First-principles data

hybrid DFT (HSE06) predicts that the (110) surface plane of Ni4CuAl3 (P4/mmm, no. 123) (thickness t = 4.1 Å) has a work function Φ of 4.6 eV. HISS predicts that the (010) surface plane of Mg5Rh6Bi (Cmmm, no. 65) (thickness t = 19.8 Å) has a work function Φ of 4.2 eV. DFT (r2SCAN) gives the (110) surface plane of ordered Zr0.5Ti0.5Pd (P4/mmm, no. 123) (thickness t = 13.0 Å) a work function Φ of 3.9 eV. DFT (r2SCAN) gives the (0001) surface of NbNi3 (R-3m) (19.2 Å film) a work function Φ of 4.9 eV. PBEsol+SOC predicts that the (100) surface of U2Ru2Sn (P4/mbm) (3.7 Å film) has a work function Φ of 3.3 eV. DFT-LDA predicts that the (100) surface of Ba2SnBi2 (P4/mbm) (12.6 Å film) has a work function Φ of 3.1 eV. AM05 predicts that the (100) surface of HfCuSiAs (P4/nmm) (7.2 Å film) has a work function Φ of 4.4 eV. HISS predicts that a two-dimensional (2D) nanosheet of TaMo2S6 has a work function Φ of 6.3 eV. DFT (r2SCAN) predicts that a (110)-oriented film of Hf2Au3 (~7 Å thick, outermost Au replaced by Hg) has a work function Φ of 4.1 eV. r²SCAN+SOC gives the (110) surface plane of Ti3Ge (Cmcm, no. 63) (thickness t = 10.0 Å) a work function Φ of 3.5 eV. DFT (r2SCAN) gives a bromine-on-selenium substitution in a sheet of ordered GeSe0.5Te0.5 (in-plane strain εxx = εyy = +0.75%, 25% Br) (remark: doubtful) a work function Φ of 3.4 eV. DFT (r2SCAN) predicts that the (311) surface plane of Ag (thickness t = 4.9 Å) has a work function Φ of 4.2 eV. Experimentally, Ag (Fm-3m) has a work function of 4.74 eV. DFT (r2SCAN) predicts that the (0001) surface of Mg6Rh2Pd (P-3m1) (16.9 Å film) has a work function Φ of 3.2 eV. DFT (PBEsol) gives the (110) surface plane of B2 ScAg (thickness t = 14.4 Å) a work function Φ of 3.7 eV. DFT (PBEsol) gives the (100) surface plane of Ni3In (I4/mmm, no. 139) (thickness t = 5.7 Å) a work function Φ of 4.7 eV. DFT (r2SCAN) predicts that the (11-20) surface plane of Cr2AlC (R3m, no. 160) (thickness t = 8.4 Å) (remark: doubtful) has a work function Φ of 4.1 eV.